The As-Cd pair (AsN–CdGa) in wurtzite GaN in No. 186 (charge 0, spin 1/2, about Cs symmetry, nucleus: Ga with 3 N at 1.92 to 1.94 Å and 1 As at 2.27 Å, 2.27 Å from the atom with the most spin, mean of 2 alike) was studied in HSE06 hybrid DFT (remark: the isotropic part lacks core polarization), where its gallium-69 hyperfine parameter along the principal axis of weakest coupling equals -42.9 MHz, its intermediate-magnitude principal value of the ⁶⁹Ga hyperfine tensor equals -49.5 MHz and its largest-magnitude principal value of the ⁶⁹Ga hyperfine tensor equals -50.7 MHz.